the reaction Al(N(CH3)2)2(Cp)* → Al(N(CH3)2)(Cp)* + N(CH3)2* on Al-terminated Al3Ta(110) was studied in harmonic transition-state theory on RPBE//rev-vdW-DF2, where its log10 of the forward rate constant in s⁻¹ at 200 °C equals 8.2, its log10 of the forward rate constant in s⁻¹ at 300 °C equals 9.1, its log10 of the forward rate constant in s⁻¹ at 400 °C equals 9.7, its common logarithm of the rate constant of the back reaction in s⁻¹ per site, at 300 °C and unit coverages equals 4.4 and its log10 of the reaction probability per incident gas molecule at 300 °C equals -3.7.